Calculated properties

When InGaZnO4 (R3m) with Pb on 11.1% of the In sites (1.4×10²¹ cm⁻³) (crystal with Ga and Zn in separate layers, periodic array of neutral dopants, at the undoped r2SCAN lattice, no spin-orbit coupling) is calculated with TASK on r²SCAN geometries (remark: not checked against measurements), the computed mean energy of the minority-spin Pb s level in the gap (above the valence band edge) is 2.16 eV, the computed bottom of the minority-spin Pb s level in the gap (above the valence band edge) is 2.06 eV, the computed top of the minority-spin Pb s level in the gap (above the valence band edge) is 2.23 eV, the filling of the minority-spin Pb s level in the gap is 0.0 % and the share on Pb of the minority-spin Pb s level in the gap is 37 %. When the removal of one surface atom as Rh(g) on Rh(100) + 7.0 Br/nm² (adsorbed on the bare surface) (1.15 nm² slab cell) is calculated with r²SCAN+rVV10 (remark: not checked against measurements; an upper bound; its electronic state is in doubt; r2SCAN+rVV10's magnetism here may be an artefact), the removal energy at the easiest site found, with any ligands taken from the surface is 5.84 eV. When a Cl atom (in Cl4W; bonded to W, and to 2 Ru of the surface; Cl-W 2.75 Å, Cl-surface Ru 2.52 Å) of reacted WCl6 (split into Cl4W (on O and Ru) and 2 × Cl (on Ru)) on Ru(0001)-p(2×2)-O (θ = 1/4, hcp sites) (coverage = 0.99/nm2) is calculated with PBEsol ΔSCF on r²SCAN+rVV10 geometries (remark: not checked against measurements; other products may be lower), the ΔBE(Cl 2p3/2) vs. Cl bonded to W in WCl$_{6}$(g) (adsorbate-free surface work function Φ added) is -1.80 eV. We ran harmonic transition-state theory on rev-vdW-DF2 on the surface reaction MoO$_{2}$I_ads → MoOI_ads + O_ads on single-crystal Mo(111) (remark: this method missed its lab check on barriers; a pose with a barely broken bond is lower) and found that its log10(k$_{1}$/s⁻¹), forward step, T = 200 °C is 6.2, its log10(k$_{1}$/s⁻¹), forward step, T = 300 °C is 7.4 and its log10(k$_{1}$/s⁻¹), forward step, T = 400 °C is 8.3. We ran RPBE//r²SCAN+rVV10 on the reaction Cd(CO)2* + 2 F* → Cd vacancy + CdF2(CO)2(g) at a top Cd atom (originally bonded to 7 F) on (111) surface of CdF$_{2}$ (1.50 nm² slab cell) (remark: not checked against measurements; a state may be metastable) and found that its desorption energy of the volatile etch product is 0.30 eV. We ran r²SCAN+rVV10 on r²SCAN geometries on one impact of a neutral 25 eV Ar atom on α-cristobalite SiO2(101) with 2.4 OSiMe3 and 2.4 OH per nm² (incident along the normal, on a line that passes 1.79 Å from H 0.4 Å above the top and 1.19 Å from H 0.1 Å below the top, slab at 0 K) (remark: not checked against measurements; a longer run might end differently; one trajectory, not a mean) and found that its E(relaxed slab) + E(departed species at rest) − E(initial slab) − E(free projectile) is 0.25 eV. We ran r²SCAN+rVV10 on the etch step (*Ge)2(*GeCl)SiCl + Cl2(g) → (*Ge)(*GeCl)SiCl2 + *GeCl (Cl2 breaking the Si-Ge back bond) on Cl/Si$_{0.5}$Ge$_{0.5}$(100)-(2×1) at a coverage of one Cl on each dimer atom (Si center, neighbors before reaction Cl (2.04 Å), Ge (2.38 Å), Ge (2.39 Å) and Ge (2.46 Å), scission of the 2.39 Å bond, 1.22 nm² cell) (remark: one random arrangement of the alloy) and found that its r(Si–Cl) (newly formed bond, product) is 2.05 angstrom and its r(Ge–Cl) (newly formed bond, product) is 2.25 angstrom. When $\mathrm{As_{i}}$ in tetragonal InAlP$_{2}$ in P$\bar{4}$m2, #115 is calculated with DD-RSH-CAM (remark: a lower state may be missing; a charge may not be stable; a further charge may be stable; this method missed its lab check), the most positive thermodynamically stable charge state is 3 e. We ran optB86b-vdW on r²SCAN geometries on Os migration by the vacancy mechanism in TiAlN2 in I41/amd (an ordered alloy, on N's site, paired with a vacancy of N) (remark: not checked against measurements) and found that its vacancy–solute binding energy, positive for attraction is 1.26 eV. When CH$_{3}$CHCH_ads → CH$_{2}$CHCH_ads + H_ads on aluminum-terminated Ni$_{2}$Al$_{3}$(10$\bar{1}$1) is calculated with rev-vdW-DF2 (remark: not checked against measurements), the energy of reaction with all species adsorbed separately is -0.33 eV. We ran r²SCAN with a full core hole on a hydroxyl's O at interstitial H (charge +1) in non-crystalline In-Ga oxide of metal composition In:Ga = 2:1 (remark: such values missed their lab check; a learned potential made the glass; some sites include a lasting rearrangement of the glass) and found that its 1σ spread of the O K-edge absorption centroid over 33 sites is 0.32 eV, its spectral center of mass of the oxygen K-edge XAS within 528–548 eV, after 1 eV broadening and alignment to the measured ZnO peak, mean over the 7 oxygen sites 2-fold coordinated by indium is 539.21 eV, its site-averaged O K-edge NEXAFS centroid for the 4 atoms with a first coordination shell of 2 In and 1 Ga (528–548 eV window, 1 eV broadening, calibrated to the experimental peak position of ZnO) is 539.31 eV, its spectral center of mass of the oxygen K-edge XAS within 528–548 eV, after 1 eV broadening and alignment to the measured ZnO peak, mean over the 11 oxygen sites 3-fold coordinated by indium is 539.37 eV, its site-averaged O K-edge NEXAFS centroid for the 3 atoms with a first coordination shell of 1 In and 1 Ga (528–548 eV window, 1 eV broadening, calibrated to the experimental peak position of ZnO) is 539.47 eV and its site-averaged O K-edge NEXAFS centroid for the 7 atoms with a first coordination shell of 1 In and 2 Ga (528–548 eV window, 1 eV broadening, calibrated to the experimental peak position of ZnO) is 539.71 eV. When the band of the Sn-O stretch of O bonded to Hf and two Sn (mixed with the skeletal bend at Hf bonded to three Cl and three O; skeletal bend at Sn bonded to six O; one mode per cell) at the reacting site after the step HfCl4 → HfCl3* + Cl* on clean SnO$_{2}$(110) (rutile) (1.3 nm² per periodic cell) is calculated with rev-vdW-DF2 (remark: such values missed their lab check in r2SCAN+rVV10; the product may have lower forms; less sure, as it couples to atoms that were held), the ω$_{harm}$ is 455 cm-1.